DFT results

1. D019 InTi3: r2SCAN meta-GGA ħω_p (intraband, unscreened) 2.21 eV, minimum unscreened plasma energy over polarizations 1.87 eV, lowest-energy plasmon 5.60 eV, plasmonic FOM (−Re ε/Im ε) at 633 nm 0.01, percentage of solar radiation absorbed by an opaque slab 42 %, T_lum (film thickness 10 nm) 24 %
2. In2Pd2Sr [I4/mmm, no. 139]: r2SCAN meta-GGA ħω_p (intraband, unscreened) 4.97 eV, minimum unscreened plasma energy over polarizations 1.96 eV, lowest-energy plasmon 10.56 eV, plasmonic FOM (−Re ε/Im ε) at 633 nm 1.7, percentage of solar radiation absorbed by an opaque slab 28 %, T_lum (film thickness 10 nm) 49 %
3. Ni2PtSe4 [Fd-3m, no. 227]: r2SCAN meta-GGA ħω_p (intraband, unscreened) 3.86 eV, lowest-energy plasmon 20.27 eV, plasmonic FOM (−Re ε/Im ε) at 633 nm 0.34, percentage of solar radiation absorbed by an opaque slab 41 %, T_lum (film thickness 10 nm) 32 %, mean ε2 over 800–2500 nm (interband only, no Drude term) 39
4. In3IrPtY3 [P-6, no. 174]: r2SCAN meta-GGA ħω_p (intraband, unscreened) 4.07 eV, minimum unscreened plasma energy over polarizations 3.56 eV, lowest-energy plasmon 13.15 eV, plasmonic FOM (−Re ε/Im ε) at 633 nm 0.26, percentage of solar radiation absorbed by an opaque slab 38 %, T_lum (film thickness 10 nm) 27 %
5. Pd2RhSc4Zn [R-3m, no. 166]: r2SCAN meta-GGA ħω_p (intraband, unscreened) 4.87 eV, minimum unscreened plasma energy over polarizations 4.80 eV, lowest-energy plasmon 12.11 eV, plasmonic FOM (−Re ε/Im ε) at 633 nm 0.45, percentage of solar radiation absorbed by an opaque slab 40 %, T_lum (film thickness 10 nm) 48 %
6. Au5Zn6 [Immm, no. 71]: r2SCAN meta-GGA ħω_p (intraband, unscreened) 7.17 eV, minimum unscreened plasma energy over polarizations 6.90 eV, plasmonic FOM (−Re ε/Im ε) at 633 nm 1.4, percentage of solar radiation absorbed by an opaque slab 21 %, T_lum (film thickness 10 nm) 30 %, spectral width of the hyperbolic regime 0.00 eV
7. AlAuCaZn2 [Imm2, no. 44]: r2SCAN meta-GGA ħω_p (intraband, unscreened) 6.59 eV, minimum unscreened plasma energy over polarizations 6.09 eV, lowest-energy plasmon 11.11 eV, plasmonic FOM (−Re ε/Im ε) at 633 nm 0.99, percentage of solar radiation absorbed by an opaque slab 27 %, T_lum (film thickness 10 nm) 31 %
8. ScCuSn [P63mc]: r2SCAN meta-GGA ħω_p (intraband, unscreened) 1.98 eV, minimum unscreened plasma energy over polarizations 1.39 eV, lowest-energy plasmon 14.04 eV, percentage of solar radiation absorbed by an opaque slab 49 %, T_lum (film thickness 10 nm) 21 %, spectral width of the hyperbolic regime 0.03 eV
9. Cu3P2Sr [C2/m, no. 12]: r2SCAN meta-GGA ħω_p (intraband, unscreened) 2.82 eV, minimum unscreened plasma energy over polarizations 1.73 eV, lowest-energy plasmon 15.56 eV, percentage of solar radiation absorbed by an opaque slab 57 %, T_lum (film thickness 10 nm) 30 %, spectral width of the hyperbolic regime 0.00 eV
10. Mg3Rh2Zn [Cmmm]: r2SCAN meta-GGA ħω_p (intraband, unscreened) 5.20 eV, minimum unscreened plasma energy over polarizations 4.31 eV, lowest-energy plasmon 14.36 eV, plasmonic FOM (−Re ε/Im ε) at 633 nm 0.68, percentage of solar radiation absorbed by an opaque slab 34 %, T_lum (film thickness 10 nm) 34 %
11. Mg4Pd2InGa [P-6m2]: r2SCAN meta-GGA ħω_p (intraband, unscreened) 6.02 eV, minimum unscreened plasma energy over polarizations 4.26 eV, lowest-energy plasmon 13.20 eV, plasmonic FOM (−Re ε/Im ε) at 633 nm 0.25, percentage of solar radiation absorbed by an opaque slab 35 %, T_lum (film thickness 10 nm) 26 %
12. YAuSi2 [P21/m]: r2SCAN meta-GGA ħω_p (intraband, unscreened) 2.87 eV, minimum unscreened plasma energy over polarizations 2.28 eV, lowest-energy plasmon 15.23 eV, percentage of solar radiation absorbed by an opaque slab 43 %, T_lum (film thickness 10 nm) 22 %, spectral width of the hyperbolic regime 0.00 eV